crystal & case & theory & remark & result \\
\hline
SiI2CH3/TiSi(210) adsorption system (Si-terminated surface, crystal axes chosen so that b < c < a) & - & rev-vdW-DF2 & some starts fell apart, so it may be short-lived & shortest bond from adsorbate Si to surface Ti 2.50 Å; shortest bond from adsorbate I to surface Ti 2.83 Å; C-H bond length within the adsorbate 1.10 Å; C-Si bond length within the adsorbate 1.90 Å; longest Si-I bond length within the adsorbate 2.74 Å \\
InGaZnO4 in the amorphous phase & O atom (bonded to 2 Ga and 1 Zn; 3.77 Å from the defect) at an O vacancy holding one H (charge -1; as H on metal; the missing O was bonded to 1 Ga and 2 Zn; nearest metals Zn at 1.9 Å, Ga at 2.0 Å, Zn at 2.1 Å, Ga at 2.6 Å and Zn at 2.9 Å) & LAK on r2SCAN geometries & such values missed their lab check; a learned potential made the glass; metals trap two of the electrons, and in HSE06 such forms are almost never as stable as charge +1; includes a lasting rearrangement of the glass & quadrupole coupling C_Q of ¹⁷O 4.96 MHz \\
a-Al2O3 functionalized with OH at 7.2 groups/nm² & Cl atom (bonded to Nb; one of 5 alike) of intact adsorbed NbCl5, θ = 0.90 nm⁻² & PBEsol ΔSCF on r2SCAN+rVV10 geometries & not checked against measurements; one small patch, and a learned potential made the glass; the surface is metastable, as it has a lower form & core-level Cl 2p3/2 binding-energy shift (relative to Cl bonded to Nb in gaseous NbCl5, 2.32 Å from its heavy neighbour) -1.46 eV \\
B-doped InGaZnO4 (R3m, 25% of Ga sites substituted, 3.1×10²¹ cm⁻³) & crystal with Ga and Zn in separate layers, periodic array of neutral dopants, at the undoped r2SCAN lattice, site symmetry 3m, no spin-orbit coupling & HSE06 on r2SCAN geometries & not checked against measurements; the valence band edge is ill-defined & shift on doping of the lowest level into which the valence band edge splits -0.499 eV; spectral weight of the lowest level into which the valence band edge splits 7 %; shift on doping of the second-lowest level into which the valence band edge splits -0.176 eV; spectral weight of the second-lowest level into which the valence band edge splits 20 %; shift on doping of the third-lowest level into which the valence band edge splits 0.282 eV; spectral weight of the third-lowest level into which the valence band edge splits 41 % \\
monoclinic Hf0.5Zr0.5O2 (P21/c) alloyed with Ca and W at 6.25% and 6.25% of the metal sites, respectively & fully relaxed, single Hf14Zr14Ca2W2O64 SQS & r2SCAN+rVV10 & not checked against measurements & energy relative to the polar Pca21 phase -27.4 meV per formula unit \\
CH2CCH* → CH2CC* + H* on Cu(111) & - & RPBE//rev-vdW-DF2 & - & activation barrier from the adsorbed reactant 1.47 eV \\
alpha-quartz SiO2 & Be atom occupying a Si lattice site, total magnetic moment 0 μB for q = 0 and 1 μB for q = -1 & HISS & the spin is unsure; this method missed its lab check & transition level above valence band (0/-1) 3.01 eV; transition level below conduction band (0/-1) 5.96 eV \\
[Ga(CHO2)(H2O)5]²⁺(aq) & octahedral, singlet, ligand bound by 1 carboxyl O; ligand, in any protonation state: formate & B3LYP-D4/C-PCM with 12 explicit outer waters & - & mean bond length from Ga to the ligand's carboxyl O 2.001 Å; mean bond length from Ga to water 2.006 Å; number of hydrogen bonds donated to the outer waters 9; number of hydrogen bonds accepted from the outer waters 3 \\
MgO(111) after surface hydroxylation, with 13.1 OH/nm² in bridging positions & C atom (bonded to 3 H and Al; one of 2 alike) of intact adsorbed AlMe2Cl, θ = 1.09 nm⁻² & r2SCAN+rVV10 & - & bond length C-H 1.10 Å; bond length C-Al 1.98 Å; height above the adsorbate-free surface's top heavy atom 2.9 Å \\
AlN glass & reaction Al-N + NH3 → Al-NH2 + H-N of one molecule with one Al-N bond, one typical site with d(Al–N) = 1.84 Å, CN(attacked Al) = 4 N, CN(leaving N) = 4 Al, ∠Al–N–Al = 85°, 126° and 129° to this bond & rev-vdW-DF2 on r2SCAN+rVV10 geometries & the same calculation in r2SCAN+rVV10 missed its lab check on reaction energies; a learned potential made the glass; other bonds change too; the search is unsure in glasses with a metal; the attacked bond doesn't fully break; includes a lasting rearrangement of the glass & reaction energy (from the free gas and the empty glass, negative if favourable) 2.22 eV \\
AbbA BcA-stacked parallel SnS2-on-GaSe heterobilayer & stacking written from the bottom layer up, anion sites capitalized, lattice mismatch fully accommodated by strain & rev-vdW-DF2 & not checked against measurements; sensitive to the choice of valence shells & interlayer spacing between the facing atomic planes 3.058 Å \\
Ca-doped tetragonal (P42/nmc) Hf0.5Zr0.5O2 with Ca on 3.12% of cation sites and compensating vacancies on 1.56% of O sites & in-plane lattice fixed to the polar phase's (111) plane at -3% biaxial strain, most stable orientation of this phase, one Zr16Hf15CaO63 special quasirandom structure & HSE06 on r2SCAN+rVV10 geometries & not checked against measurements; the tetragonal cell is distorted, and is tetragonal only on average & highest filled level relative to the polar Pca21 film's (aligned at the anions) -0.06 eV; lowest empty level relative to the polar Pca21 film's (aligned at the anions) -0.15 eV \\